crystal & case & functional & remark & result \\
\hline
low-cristobalite SiO$_2$ (101) facet terminated by single silanols at 4.9/nm² & C atom (in C12H31AlN3; bonded to 2 H, N and C; C-N 1.45 Å, C-C 1.53 Å; one of 4 alike) of reacted Al(NEt2)3 (turned into C12H31AlN3 (with H from the slab, on O)), surface concentration Γ = 0.61 nm⁻² & r²SCAN ΔSCF on r²SCAN+rVV10 geometries & its lab check passed, but had no case like this; other products may be lower & binding energy E$_b$ of the carbon 1s level with respect to the vacuum level of the surface without adsorbates (calibrated to one measured line) 290.90 eV \\
gaseous fluorodimethylaluminium (AlMe2F) & C atom (bonded to 3 H and Al; one of 2 alike), isolated-molecule calculation & r²SCAN ΔSCF on r²SCAN+rVV10 geometries & its lab check passed, but lacked some of these elements & vacuum-referenced C 1s core-level binding energy calibrated against one experimental peak 289.94 eV; ΔBE(C 1s) vs. gas-phase CH$_4$ (reference C bonded to 4 H) -0.90 eV; ΔBE_initial(C 1s) vs. C bonded to 4 H in CH$_4$(g) -0.12 eV; final-state term of ΔBE(C 1s) vs. gas-phase CH$_4$ (reference C bonded to 4 H) -0.78 eV \\
bare RuAl(110) & C atom (bonded to 2 H, N and C) of intact adsorbed HNEtMe, coverage 1.00 per nm² & r²SCAN ΔSCF on r²SCAN+rVV10 geometries & its lab check passed, but had no case like this & BE(C 1s) relative to the Fermi edge with single-line experimental calibration 286.19 eV \\
clean (110)-oriented NiAl surface & C atom (bonded to 3 H and C; 3.7 Å above the adsorbate-free surface's top heavy atom) of intact adsorbed iPrOH, surface concentration Γ = 1.08 nm⁻² & RPBE ΔSCF on r²SCAN+rVV10 geometries & its lab check passed, but had no case like this; the hole is probably overscreened in this small cell & BE(C 1s) relative to the Fermi edge with single-line experimental calibration 285.55 eV \\
clean (10$\bar{1}$0)-oriented AlN surface & C atom (bonded to 3 H and Ga; one of 2 alike) of intact adsorbed GaMe3, surface concentration Γ = 1.08 nm⁻² & PBEsol ΔSCF on r²SCAN+rVV10 geometries & its lab check passed, but had no case like this; partly dissociated, with a bond stretched by over 18%; at best metastable, as a reacted form is lower & binding energy E$_b$ of the carbon 1s level with respect to the vacuum level of the surface without adsorbates (calibrated to one measured line) 288.50 eV \\
clean (110) face of TiO$_2$ in the rutile structure & C atom (in C3H9Si; bonded to 3 H and Si; C-Si 1.87 Å) of the adsorbed product of the step SiMe3(NMe2) → SiMe3* + NMe2*, surface concentration Γ = 0.87 nm⁻² & HSE06 ΔSCF on r²SCAN+rVV10 geometries & its lab check passed, but had no case like this; the product may have lower forms & binding energy E$_b$ of the carbon 1s level with respect to the vacuum level of the surface without adsorbates (calibrated to one measured line) 289.85 eV \\
(2×2) phase of fcc-site O on Ir(111) at 1/4 ML coverage & C atom (in C9H15Pt; bonded to 3 H and Pt; 5.4 Å above the adsorbate-free surface's top heavy atom) of the adsorbed product of the step Pt(MeCp)Me3 → C9H15Pt* + H* (Pt(MeCp)Me3 dissociates at a C-H bond of the ring's methyl), surface concentration Γ = 0.98 nm⁻² & r²SCAN ΔSCF on r²SCAN+rVV10 geometries & its lab check passed, but had no case like this; the product may have lower forms; a charge-transfer final state, so the main line may lie higher & BE(C 1s) relative to the Fermi edge with single-line experimental calibration 284.12 eV \\
clean monoclinic HfO$_2$($\bar{1}$11) slab & C atom (in C3H9Si; bonded to 3 H and Si; one of 3 alike) of the adsorbed product of the step SiMe3(NMe2) → SiMe3* + NMe2*, surface concentration Γ = 0.76 nm⁻² & HSE06 ΔSCF on r²SCAN+rVV10 geometries & its lab check passed, but had no case like this; the product may have lower forms & binding energy E$_b$ of the carbon 1s level with respect to the vacuum level of the surface without adsorbates (calibrated to one measured line) 289.51 eV \\
Mo(110) (clean surface) & C atom (in C3H7Si; bonded to 2 H and 2 C) of reacted Si(nPr)Cl3 (split into C3H7Si (on Mo) and 3 × Cl (on Mo)), surface concentration Γ = 0.89 nm⁻² & RPBE ΔSCF on r²SCAN+rVV10 geometries & its lab check passed, but had no case like this; other products may be lower; a charge-transfer final state, so the main line may lie higher & BE(C 1s) relative to the Fermi edge with single-line experimental calibration 284.76 eV \\
bare amorphous InGaZnO4 & C atom (in C5HF6O2; bonded to O and 2 C; one of 2 alike) of reacted hexafluoroacetylacetone (enol) (split into C5HF6O2 (on In and Zn) and H (on O)), coverage 0.86 per nm² & r²SCAN ΔSCF on r²SCAN+rVV10 geometries & its lab check passed, but had no case like this; one small patch, and a learned potential made the glass; other products may be lower; less sure, as electrons probably drifted into a level that the hole pulls down & binding energy E$_b$ of the carbon 1s level with respect to the vacuum level of the surface without adsorbates (calibrated to one measured line) 293.40 eV \\
gaseous dicobalt hexacarbonyl tert-butylacetylene (CCTBA) & C atom (bonded to O and Co; one of 6 alike), isolated-molecule calculation & r²SCAN ΔSCF on r²SCAN+rVV10 geometries & - & vacuum-referenced C 1s core-level binding energy calibrated against one experimental peak 293.16 eV; ΔBE(C 1s) vs. gas-phase CH$_4$ (reference C bonded to 4 H) 2.32 eV; ΔBE_initial(C 1s) vs. C bonded to 4 H in CH$_4$(g) 3.94 eV; final-state term of ΔBE(C 1s) vs. gas-phase CH$_4$ (reference C bonded to 4 H) -1.62 eV \\
clean α-Al$_2$O$_3$(0001) slab & C atom (in C2H5; bonded to 3 H and C; one of 2 alike) of reacted AlEt3 (split into C2H5Al (on O) and 2 × C2H5 (on Al)), surface concentration Γ = 0.73 nm⁻² & HSE06 ΔSCF on r²SCAN+rVV10 geometries & its lab check passed, but had no case like this; other products may be lower & binding energy E$_b$ of the carbon 1s level with respect to the vacuum level of the surface without adsorbates (calibrated to one measured line) 288.71 eV \\
gaseous triethylborane (BEt3) & C atom (bonded to 2 H, C and B; one of 3 alike), isolated-molecule calculation & RPBE ΔSCF on r²SCAN+rVV10 geometries & - & vacuum-referenced C 1s core-level binding energy calibrated against one experimental peak 289.74 eV; ΔBE(C 1s) vs. gas-phase CH$_4$ (reference C bonded to 4 H) -1.10 eV \\
gaseous tetraethoxozirconium (Zr(OEt)4) & C atom (bonded to 3 H and C; one of 4 alike), isolated-molecule calculation & r²SCAN ΔSCF on r²SCAN+rVV10 geometries & its lab check passed, but lacked some of these elements & vacuum-referenced C 1s core-level binding energy calibrated against one experimental peak 290.32 eV; ΔBE(C 1s) vs. gas-phase CH$_4$ (reference C bonded to 4 H) -0.52 eV; ΔBE_initial(C 1s) vs. C bonded to 4 H in CH$_4$(g) 0.18 eV; final-state term of ΔBE(C 1s) vs. gas-phase CH$_4$ (reference C bonded to 4 H) -0.70 eV \\
hydroxylated wurtzite ZnO(0001), with 5.6 bridging OH per nm² & C atom (in C5H7O2; bonded to H and 2 C) of reacted acetylacetone (enol) (split into C5H7O2 (on Zn) and H (on O)), coverage 0.92 per nm² & r²SCAN ΔSCF on r²SCAN+rVV10 geometries & the slab has an unscreened polarization field; the slab's own field lowers the top's lines by roughly 0.2 eV against the substrate's; other products may be lower & binding energy E$_b$ of the carbon 1s level with respect to the vacuum level of the surface without adsorbates (calibrated to one measured line) 287.87 eV \\
β-Si$_3$N$_4$(0001) slab terminated by 6.0 NH$_2$ and 6.0 NH per square nanometer of surface & C atom (in CO; bonded to O, and to N and Si of the surface) of reacted CO (turned into CH2NO (with NH2 from the slab, on Si)), surface concentration Γ = 0.67 nm⁻² & r²SCAN ΔSCF on r²SCAN+rVV10 geometries & its lab check passed, but had no case like this; other products may be lower; less sure, as electrons probably drifted into a level that the hole pulls down & binding energy E$_b$ of the carbon 1s level with respect to the vacuum level of the surface without adsorbates (calibrated to one measured line) 290.84 eV \\